{"formula": "pristine platinum (111) substrate", "case": "C atom (in C9H9O3Ru; bonded to 3 C and Ru; one of 2 alike) of the adsorbed product of the step Ru(dmbd)(CO)3 → C9H9O3Ru* + H* (Ru(dmbd)(CO)3 dissociates at a C-H bond of one of the diene's methyls; dmbd = 2,3-dimethylbutadiene), θ = 0.94 nm⁻²", "xc": "r²SCAN on r²SCAN+rVV10 geometries", "remark": "the program warned about the relaxation's electronic state; the product may have lower forms", "initial-state Bader charge of C (no core hole) [e]": -0.11, "final-state partial charge on C from Bader analysis, including the charge of the core hole [e]": -1.21, "adsorbate's uptake of Bader electrons in response to core ionisation (overstates the charge transfer)": 0.84}
{"formula": "Cu(111) surface carrying 6.1 adsorbed oxygen atoms per nm², with no termination before adsorption", "case": "removal of one surface atom as CuO(g), surface area of 0.66 nm² per cell", "xc": "r²SCAN+rVV10", "remark": "not checked against measurements; an upper bound", "energy of removal at the most favourable site found, using surface ligands where any are needed [eV]": 5.99}